DFT results

Q: What does PBEsol give for Co3NiIn12 (space group Amm2, No. 38) (at 3 GPa)?
A: The density of states within about 0.4 eV of the Fermi level is 0.420 states/eV per atom.

Q: What does PBEsol give for FeMo4CoAl6 (space group Amm2, No. 38)?
A: The density of states within about 0.4 eV of the Fermi level is 0.851 states/eV per atom.

Task: estimate the r2SCAN result for Sc4GeSe3 (space group Fmmm, No. 69).
Answer: density of states within about 0.4 eV of the Fermi level 0.408 states/eV per atom

Q: What does PBEsol give for Ti5Ir7 (space group P-3m1, No. 164) (on the lattice of Ti5Co7)?
A: The density of states within about 0.4 eV of the Fermi level is 0.859 states/eV per atom.

Q: What does HSE06 give for Y6O3N2 (space group C2/m, No. 12)?
A: The density of states within about 0.4 eV of the Fermi level is 0.289 states/eV per atom.

Task: estimate the BEEF-vdW result for cubic ScB12.
Answer: density of states within about 0.4 eV of the Fermi level 0.082 states/eV per atom

Q: What does PBEsol give for TaTi3Co12 (space group Immm, No. 71) (at 1.5 GPa)?
A: The density of states within about 0.4 eV of the Fermi level is 1.286 states/eV per atom, the spin polarisation near the Fermi level is -38.43 % and the largest spin moment on one atom is 1.199 μB.

Q: What does PBEsol give for ordered Hf0.5Zr0.5In3 (space group P4/mmm, No. 123)?
A: The density of states within about 0.4 eV of the Fermi level is 0.315 states/eV per atom and the energy relative to the P4/nmm order is 0.085 meV/atom.

Q: What does vdW-DF2 give for Hf3Mo4N7 (space group C2/m, No. 12)?
A: The density of states within about 0.4 eV of the Fermi level is 0.448 states/eV per atom.

Q: What does LDA give for Ta2W4C3N3 (space group P3m1)?
A: The density of states within about 0.4 eV of the Fermi level is 0.250 states/eV per atom.

Q: What does AM05 give for Sr3Ru2O7 (space group I4/mmm, No. 139)?
A: The density of states within about 0.4 eV of the Fermi level is 0.559 states/eV per atom, the spin polarisation near the Fermi level is -9.83 % and the largest spin moment on one atom is 0.951 μB.

Task: estimate the optB88-vdW result for LuSc5SiSe3S2 (space group Cm).
Answer: density of states within about 0.4 eV of the Fermi level 0.465 states/eV per atom

Task: estimate the PBEsol result for Y2ScNi9 (space group R-3m).
Answer: density of states within about 0.4 eV of the Fermi level 0.998 states/eV per atom, spin polarisation near the Fermi level -4.82 % and largest spin moment on one atom 0.071 μB

Q: What does PBEsol give for TaW2SiMo2 (space group I4/mmm, No. 139)?
A: The density of states within about 0.4 eV of the Fermi level is 0.698 states/eV per atom.

Q: What does SCAN give for AlB5N3Sb3 (space group Amm2, No. 38) (remark: doubtful)?
A: The density of states within about 0.4 eV of the Fermi level is 0.233 states/eV per atom.

Q: What does r2SCAN give for Ag2InH5 (space group Cmcm, No. 63)?
A: The density of states within about 0.4 eV of the Fermi level is 0.094 states/eV per atom.